Zr2RuPd (Fm-3m) by HSE06 hybrid DFT -> theoretical band gap 0.00 eV
GaTaO4 (Cmmm) by GGA-PBEsol -> harmonic mean of the directional hole effective masses 1.756 m_0, Voigt–Reuss–Hill shear modulus 101.5 GPa, aggregate Young's modulus Y (VRH) 261.5 GPa, isotropic Poisson ratio (VRH) 0.288, vL (polycrystal) 6.539 km s⁻¹
K2Li2TiSe4 (C222), applied [100]–[001] shear of +0.75% by HSE06 hybrid DFT -> theoretical minimum direct band gap 2.703 eV
AuBiOTe (Cmme), pressurized to 4.5 GPa by PBEsol+D3(BJ) -> V/N 19.5 A^3/atom
Ca2Au3Ga (Pmm2) by GGA-PBEsol -> ΔEf -0.68 eV atom⁻¹
ScIr2In (P4/mmm) by GGA-PBEsol -> ρ(300 K) 9.7 uOhm cm
HfPtSSe3 (Pm) by DFT-LDA -> theoretical minimum direct band gap 0.510 eV
CdHg4Se3Te2 (Imm2), (001) biaxial strain, ε = +0.8% by PET-OMat-S (machine-learned potential) -> V/N 33.2 A^3/atom
Sc2ZnGeO6 (R3), applied [11-20]–[1-100] shear of +5.4% by GGA-PBEsol -> energy relative to the unstrained structure 6.887 meV atom⁻¹, stress in shear 3.792 GPa
MgHfO3 (R3c) by r2SCAN meta-GGA -> static k value 16.2
In7As6Sb (R3m) by PET-OMAD-S+D3(BJ) (machine-learned potential) -> Voigt–Reuss–Hill shear modulus 23.72 GPa, aggregate Young's modulus Y (VRH) 62.44 GPa, elastic stiffness constant C11 93.40 GPa, elastic stiffness constant C12 40.19 GPa, elastic stiffness constant C13 35.29 GPa, elastic stiffness constant C33 102.0 GPa
MoSi2-type Ti2Pd (I4/mmm) by r2SCAN-L -> electronic DOS in a window of about ±0.2 eV centered on the Fermi energy 0.652 states/eV per atom, Fermi-surface average of vF 4.087 10⁵ m/s